Computed values

[r²SCAN+rVV10] amorphous Zr70Si20Al10 oxynitride with 10% N (remark: a learned potential made the glass): density ρ = 4.720 g/cc, elastic modulus = 128 GPa, mean coordination of the cations = 5.69, avg. bond length = 2.045 angstrom, energy of formation ΔEf = -3.24 eV per atom
[r²SCAN+rVV10] a-Ta18.5Hf6.4Si5.4O69.7 (remark: a learned potential made the glass): density ρ = 7.000 g/cc, elastic modulus = 93.6 GPa, mean coordination of the cations = 5.41, avg. bond length = 1.937 angstrom, energy of formation ΔEf = -3.13 eV per atom
[r²SCAN+rVV10] a-Zr12.7Te20.7O66.7 (remark: a learned potential made the glass): density ρ = 5.186 g/cc, elastic modulus = 54.2 GPa, mean coordination of the cations = 4.82, avg. bond length = 2.037 angstrom, energy of formation ΔEf = -2.05 eV per atom
[a learned potential] amorphous Ge31Te56.6Se12.4: density ρ = 5.082 g/cc, number density of atoms = 29.28 atoms/nm³, average coordination number Z = 2.704
[r²SCAN+rVV10] amorphous Si75Al20Li5 oxide (remark: a learned potential made the glass): density ρ = 2.425 g/cc, elastic modulus = 74.1 GPa, mean coordination of the cations = 4.00, avg. bond length = 1.669 angstrom, energy of formation ΔEf = -2.97 eV per atom
[a learned potential] a-Al19.3Mg13.6Si8.2O58.9: density ρ = 2.765 g/cc, number density of atoms = 82.28 atoms/nm³, average cation CN = 4.401
[r²SCAN+rVV10] a-Zr15.7Hf9Ta7.4O67.9 (remark: a learned potential made the glass): density ρ = 7.337 g/cc, elastic modulus = 140 GPa, mean coordination of the cations = 6.55, avg. bond length = 2.107 angstrom, energy of formation ΔEf = -3.53 eV per atom
[r²SCAN+rVV10] a-Hf12.2La12.2Ta9.5O66.2 (remark: a learned potential made the glass): density ρ = 7.812 g/cc, elastic modulus = 98.8 GPa, mean coordination of the cations = 6.51, avg. bond length = 2.244 angstrom, energy of formation ΔEf = -3.57 eV per atom
[r²SCAN+rVV10] amorphous indium-selenium (12 at.% In and 88 at.% Se) (remark: a learned potential made the glass): density ρ = 4.558 g/cc, elastic modulus = 15.4 GPa, avg. bond length = 2.504 angstrom, energy of formation ΔEf = -0.0825 eV per atom
[r²SCAN+rVV10] a-Si14.1Y12.6Al10.4O62.8 (remark: a learned potential made the glass): density ρ = 3.620 g/cc, elastic modulus = 104 GPa, mean coordination of the cations = 4.99, avg. bond length = 1.983 angstrom, energy of formation ΔEf = -3.36 eV per atom
[a learned potential] amorphous germanium-antimony-tellurium (28 at.% Ge, 17 at.% Sb and 55 at.% Te): density ρ = 5.747 g/cc, number density of atoms = 31.12 atoms/nm³, average coordination number Z = 3.156
[r²SCAN+rVV10] amorphous Sn71Zn22Ga7 oxide (remark: a learned potential made the glass): density ρ = 6.296 g/cc, elastic modulus = 122 GPa, mean coordination of the cations = 5.46, avg. bond length = 2.043 angstrom, energy of formation ΔEf = -1.74 eV per atom
[r²SCAN+rVV10] amorphous Ge21As13Se66 (remark: a learned potential made the glass): density ρ = 4.166 g/cc, elastic modulus = 13.8 GPa, average atomic coordination = 2.55, avg. bond length = 2.394 angstrom, energy of formation ΔEf = -0.144 eV per atom
[r²SCAN+rVV10] a-Al13.8Nb9.6Hf8.6Sc2.4O65.6 (remark: a learned potential made the glass): density ρ = 5.364 g/cc, elastic modulus = 119 GPa, mean coordination of the cations = 5.46, avg. bond length = 1.965 angstrom, energy of formation ΔEf = -3.25 eV per atom
[DFT-r2SCAN] titanium-tantalum-silicon metallic glass (70 at.% Ti, 17 at.% Ta and 13 at.% Si) (remark: a learned potential made the glass): density ρ = 6.679 g/cc, average atomic coordination = 12.1, avg. bond length = 2.871 angstrom, energy of formation ΔEf = -0.118 eV per atom
[r²SCAN+rVV10] amorphous Ga12Sb10Te45Se33 (remark: a learned potential made the glass): density ρ = 5.321 g/cc, elastic modulus = 21.0 GPa, average atomic coordination = 2.58, avg. bond length = 2.641 angstrom, energy of formation ΔEf = -0.141 eV per atom
[r²SCAN+rVV10] a-Zr12.3Ti9.2Hf7.5La5.1O65.8 (remark: a learned potential made the glass): density ρ = 6.029 g/cc, elastic modulus = 115 GPa, mean coordination of the cations = 6.29, avg. bond length = 2.140 angstrom, energy of formation ΔEf = -3.61 eV per atom
[r²SCAN+rVV10] a-Ge29.1Al3.4La1.7O65.8 (remark: a learned potential made the glass): density ρ = 3.909 g/cc, elastic modulus = 52.7 GPa, mean coordination of the cations = 4.29, avg. bond length = 1.828 angstrom, energy of formation ΔEf = -1.93 eV per atom
[r²SCAN+rVV10] a-B23.1P8.3Ca6.5O62 (remark: a learned potential made the glass): density ρ = 2.435 g/cc, elastic modulus = 53.5 GPa, mean coordination of the cations = 3.94, avg. bond length = 1.701 angstrom, energy of formation ΔEf = -2.65 eV per atom
[r²SCAN+rVV10] a-Hf14La10.8Ti6.5Sc4.7O64.1 (remark: a learned potential made the glass): density ρ = 6.772 g/cc, elastic modulus = 118 GPa, mean coordination of the cations = 6.31, avg. bond length = 2.210 angstrom, energy of formation ΔEf = -3.70 eV per atom
[r²SCAN+rVV10] amorphous germanium-antimony-tellurium-sulfur (10 at.% Ge, 9 at.% Sb, 76 at.% Te and 5 at.% S) (remark: a learned potential made the glass): density ρ = 5.531 g/cc, elastic modulus = 19.6 GPa, average atomic coordination = 2.50, avg. bond length = 2.769 angstrom, energy of formation ΔEf = 0.0517 eV per atom
[r²SCAN+rVV10] a-Zr25.1Nb7.1O67.8 (remark: a learned potential made the glass): density ρ = 5.312 g/cc, elastic modulus = 121 GPa, mean coordination of the cations = 6.41, avg. bond length = 2.100 angstrom, energy of formation ΔEf = -3.47 eV per atom
[r²SCAN+rVV10] a-Y17.8Ti9.4Hf5.8Zr3.3O63.7 (remark: a learned potential made the glass): density ρ = 5.785 g/cc, elastic modulus = 133 GPa, mean coordination of the cations = 6.43, avg. bond length = 2.178 angstrom, energy of formation ΔEf = -3.71 eV per atom
[r²SCAN+rVV10] a-Y17.8Zr10.9Hf7.6O63.7 (remark: a learned potential made the glass): density ρ = 6.151 g/cc, elastic modulus = 125 GPa, mean coordination of the cations = 6.35, avg. bond length = 2.208 angstrom, energy of formation ΔEf = -3.78 eV per atom
[DFT-r2SCAN] amorphous Fe65B19Ta16 (remark: a learned potential made the glass): density ρ = 9.651 g/cc, average atomic coordination = 12.1, avg. bond length = 2.551 angstrom, energy of formation ΔEf = 0.0124 eV per atom
[r²SCAN+rVV10] a-Al22.4Y12.9Ti3.9O60.8 (remark: a learned potential made the glass): density ρ = 3.968 g/cc, elastic modulus = 123 GPa, mean coordination of the cations = 5.25, avg. bond length = 2.026 angstrom, energy of formation ΔEf = -3.45 eV per atom
[r²SCAN+rVV10] amorphous Sb23S40Se37 (remark: a learned potential made the glass): density ρ = 4.052 g/cc, elastic modulus = 15.9 GPa, avg. bond length = 2.440 angstrom, energy of formation ΔEf = -0.0433 eV per atom
[DFT-r2SCAN] iron-hafnium-boron metallic glass (72 at.% Fe, 6 at.% Hf and 22 at.% B) (remark: a learned potential made the glass): density ρ = 8.092 g/cc, average atomic coordination = 12.0, avg. bond length = 2.491 angstrom, energy of formation ΔEf = -0.0227 eV per atom
[DFT-r2SCAN] iron-silicon-phosphorus metallic glass (76 at.% Fe, 12 at.% Si and 12 at.% P) (remark: a learned potential made the glass): density ρ = 6.954 g/cc, average atomic coordination = 12.3, avg. bond length = 2.561 angstrom, energy of formation ΔEf = -0.121 eV per atom
[r²SCAN+rVV10] lanthanum titanium aluminum oxide glass (Ti/(La+Ti+Al) = 0.25, Al/(La+Ti+Al) = 0.07) (remark: a learned potential made the glass): density ρ = 5.657 g/cc, elastic modulus = 90.0 GPa, mean coordination of the cations = 6.34, avg. bond length = 2.342 angstrom, energy of formation ΔEf = -3.63 eV per atom
[r²SCAN+rVV10] amorphous Si70Al30 oxynitride with 19% N (remark: a learned potential made the glass): density ρ = 2.638 g/cc, elastic modulus = 120 GPa, mean coordination of the cations = 4.05, avg. bond length = 1.700 angstrom, energy of formation ΔEf = -2.60 eV per atom
[DFT-r2SCAN] iron-cobalt-boron metallic glass (42 at.% Fe, 37 at.% Co and 21 at.% B) (remark: a learned potential made the glass): density ρ = 7.776 g/cc, average atomic coordination = 12.2, avg. bond length = 2.438 angstrom, energy of formation ΔEf = -0.00225 eV per atom